B(OMe)3 adsorbed on α-cristobalite SiO2(101) with 4.9 single silanols per nm², molecular adsorbate, areal density 0.61 nm⁻² by r²SCAN+rVV10 => net Bader charge of the adsorbate 0.05 e, adsorbate-induced shift of the vacuum level -0.55 eV
O-site F dopant in a-InGaZnO₄, on O site, pre-defect bond distances 1.97 Å to Zn and 2.06/2.20/2.21 Å to In by r²SCAN (remark: a learned potential made the glass; not checked against measurements; one site in one model) => energy of reaction of ½F₂ with the oxygen vacancy of charge 0 to give a filled site of charge +1 (Fermi level at the bottom of the conduction band, negative if energetically favourable) -4.00 eV, energy of reaction of ½F₂ with the oxygen vacancy of charge +2 to give a filled site of charge +1 (Fermi level at the bottom of the conduction band, negative if energetically favourable) -3.84 eV
CH₃C(C)C(CH)CH₃_ads on ruthenium (0001) by rev-vdW-DF2 => shortest C-Ru distance (adsorbate C, surface Ru) 1.99 Å, longest C–C bond in the adsorbed species 1.50 Å, d(C–H) in the adsorbate 1.15 Å
interstitial H near the interface of SiO2 on 4H-SiC(1-100), 2.9 Å into the 4H-SiC from interface 1, bonded to 1 C + 1 Si at charge +1, bonded to 3 Si at charge -1 by HSE (remark: one site in one model; a metastable level; its depth differs with its charge; this method missed its lab check) => (0/-1) charge transition level above the VBM of 4H-SiC 1.32 eV, energy of the 4H-SiC CBM above the 0/-1 transition level 1.81 eV, ε(0/-1) − E_VBM, a-SiO₂ 3.47 eV, trap level (0/-1) below E_C of a-SiO₂ 4.00 eV
orthorhombic PtSi (102) (No. 62), outer planes as cut: Pt/Si/Pt/Si at depths of 0.0/0.6/0.7/1.0 Å, axes: 5.7 × 3.6 × 6.0 Å by rev-vdW-DF2 (remark: not checked against measurements) => surface energy γ 1.69 J/m^2
CaTiO₃-based perovskite alloy with 6 Y on the Ca sublattice and 6 Al on the Ti sublattice per 8 formula units, one quasi-random atomic arrangement, vanishing stress tensor, symmetry Pm, pseudo-cubic axes a, b, c from shortest to longest by LDA (remark: the same calculation in r2SCAN+rVV10 missed its lab check; the perovskite cell's tilts and polarity may come from its cation order) => polar soft-mode frequency ω_SM along a 211 cm^-1, b-axis soft-mode frequency 230 cm^-1, soft-mode wavenumber along c 244 cm^-1, soft-mode fraction of the ionic dielectric constant along a 0.23, proportion of the ionic dielectric response along b arising from the soft phonon 0.15, soft-mode fraction of the ionic dielectric tensor component ε_ion,cc 0.11
splitting of adsorbed SiH₄ into adsorbed SiH₃ and one hydrogen adatom on the silicon-terminated (10-11) plane of hexagonal MoSi₂ by r²SCAN+rVV10//rev-vdW-DF2 (remark: not checked against measurements) => Δ_rE for separately adsorbed species -1.26 eV
gas-phase dissociative ionization e⁻ + ZnH(hmds) → ZnH + hmds⁺ (rearranged) + 2 e⁻, hmds: bis(trimethylsilyl)amido by ωB97M-V//ωB97X-D3(BJ) (remark: not checked against measurements) => E_th (thermochemical, 0 K) 9.60 eV
4-atom Co cluster on bare Ti-terminated TiN(111), minimum-energy configuration found, non-reacted with the surface by r²SCAN+rVV10 (remark: this method missed its lab check; the slab's magnetism may be an artefact; the reference is hcp Co, though this method puts fcc lower) => energy per atom above the bulk-metal reference 0.40 eV
aqueous cleavage of the Si-N bond of Si(NH2)3-NH2 (a cluster model of silicon nitride) by acetic acid, 3 additional explicit water molecules, 1 M etchant, associative mechanism by PBE0-D3(BJ)/SMD//B3LYP-D4 (remark: this method missed its lab check; ωB97M-V's Si-N barriers are far below those from measured etch rates) => Gibbs free energy barrier at 25 °C (largest rise from the reactants or any preceding minimum) 23.6 kJ mol⁻¹, decadic logarithm of the Eyring–Polanyi rate per bond in s⁻¹ at 25 °C with etchant at 1 mol dm⁻³ 8.7
outward diffusion of O at the Rh(110) surface, 1.6 O atoms/nm², from its most stable site up to 2.15 Å deep to that on the surface by RPBE + harmonic transition-state theory on rescaled rev-vdW-DF2 geometries and vibrations => log10 k (k in s⁻¹) at 200 °C 7.4, log10 k (k in s⁻¹) at 300 °C 8.4, log10 k (k in s⁻¹) at 400 °C 9.1
gas-phase reaction WF5(OEt) → WF5 + OEt by a collision-limit estimate on CCSD(T)//PBE0-D3(BJ) (remark: not checked against measurements) => maximum possible log10 k∞ at 200 °C, k∞ in s⁻¹ -23.3, maximum possible log10 k∞ at 300 °C, k∞ in s⁻¹ -15.6, maximum possible log10 k∞ at 400 °C, k∞ in s⁻¹ -10.3
monoclinic HfO₂, sodium substitutional on hafnium, charge -2, spin 1/2, about C1 symmetry, nucleus: Hf with 7 O at 2.04 to 2.26 Å, 4.01 Å from the atom with the most spin by DD-PBE0 on HSE06 geometries (remark: this charge is never the stable one; the isotropic part lacks core polarization) => isotropic hyperfine coupling constant of ¹⁷⁷Hf 10.9 MHz, axial hyperfine constant b of hafnium-177 with A∥ = a + 2b 3.11 MHz
reaction 3 [AlCl3]2(g) + 1/2 [ScBr3]2(g) + 6 H2(g) → Al3Sc(s) + 3 AlBrCl2(g) + 12 HCl(g) by RPBE//rev-vdW-DF2 (remark: this method missed its lab check, putting depositions too far uphill) => reaction energy (electronic) 14.84 eV, thermodynamic driving force as ΔG of reaction at 200 °C, each gas at 1 bar 10.67 eV, thermodynamic driving force as ΔG of reaction at 300 °C, each gas at 1 bar 9.83 eV, thermodynamic driving force as ΔG of reaction at 400 °C, each gas at 1 bar 9.01 eV
F_O defect in a-In-Ga-Zn-O with a cation ratio of In:Ga:Zn = 4:1:1, site average, E_F at the conduction-band edge, referenced to ½F₂ and ½O₂ by DD-PBE0 (remark: a learned potential made the glass; not checked against measurements; the sites that gave a value needn't be typical; some sites trap no further electrons; some of its traps are shallow in r2SCAN, and may ionise in a larger cell) => energy of formation for charge state -1 0.87 eV
Si₃₆N₂₂C₂₈H₅₄ model of a-SiCN:H at 39 at% H, reaction Si-C + CH3OH → Si-OCH3 + H-C of one molecule with one Si-C bond, unreacted host alone, ahead of attack on Si (linked to 1 N, 3 C) with C leaving (linked to 2 H, 2 Si, at 105°/113°/117° to the bond), for one representative linkage of 1.87 Å by r²SCAN+rVV10 (remark: the glass is a bond-switching model) => QTAIM charge of the attacked Si center 2.86 e, partial charge (Bader) on the leaving C -1.46 e
adsorbed N atom on Ge(100)-2×1 with each dimer capped by one OH and one H and all OH groups along one side of the row, adsorbate density 0.78 nm^-2 by rev-vdW-DF2//r²SCAN+rVV10 (remark: not checked against measurements; the gap nearly closes, so it's sensitive to the cell and method; at best metastable, as a reacted form is lower in r2SCAN+rVV10; a bond of the surface opens) => E_ads (negative for stable adsorption) -3.80 eV, ΔE_ads relative to ½ N₂(g) 1.36 eV
N2O adsorbed on Si(100)-(2×1), with one H on each dimer atom, coverage 0.85 per nm², intact by r²SCAN+rVV10 (remark: at best metastable, as a reacted form is lower in r2SCAN+rVV10) => net Bader charge of the adsorbate -0.03 e, adsorbate-induced shift of the vacuum level 0.04 eV
In3AlAs4 (P-43m), interstitial H, an ordered alloy by DD-RSH-CAM (remark: a lower state may be missing; this method missed its lab check) => most positive thermodynamically stable charge state 1 e, lowest stable charge state q -1 e
bare Cu(111), reaction SiMe3(NHSiMe3) → C6H18NSi2* + H* (by C-H scission; SiMe3(NHSiMe3) = hexamethyldisilazane), 0.88 nm² cell by optB88-vdW//r²SCAN+rVV10 (remark: r2SCAN+rVV10 missed its lab check on barriers; crowded by its periodic images) => reaction barrier from the adsorbed state 1.48 eV, apparent activation energy relative to the separated reactants 0.63 eV
aqueous reaction of water with Si(NHSiH₃)₃-NH₂ (a model cluster for silicon nitride) that breaks the Si–N bond with the help of H₂PO₄⁻, 3 additional explicit water molecules, 1 M etchant, associative mechanism by LC-ωPBE-D3(BJ)/SMD//B3LYP-D4 (remark: this method missed its lab check) => ΔG of the reactant complex vs. separated reactants (25 °C) 11.7 kJ mol⁻¹, Gibbs free energy of the first transition state (Si-O bond formation and H transfer) relative to the separated reactants at 25 °C 39.5 kJ mol⁻¹, free energy ΔG of the reaction intermediate referenced to infinitely separated reactants (adduct, 25 °C) 3.3 kJ mol⁻¹, ΔG(separated reactants → product complex) at 25 °C -54.2 kJ mol⁻¹
dissociation step MoO(NH₃)(OH)(ad) → MoO(NH₃)(ad) + OH(ad) on β-Mo₂N(001) with mixed Mo/N termination by rev-vdW-DF2 => d(Mo–O) at the transition state for the bond being cleaved 2.89 Å, absolute value of the transition-state imaginary frequency, frozen slab 142 cm^-1, net Bader charge of the adsorbate at the transition state -0.70 e, E_ZPE(TS) − E_ZPE(IS) -0.02 eV
gaseous Ge(GeH3)Cl3, name: trichloro(germyl)germane by B2GP-PLYP-D3(BJ)//ωB97X-D3(BJ) => ionization energy without geometry relaxation 10.53 eV
the reaction CH2CHC* → CHCHC* + H* on Mo(321) by r²SCAN+rVV10//rev-vdW-DF2 (remark: the same calculation in rev-vdW-DF2 missed its lab check) => activation barrier relative to the adsorbed reactant 0.60 eV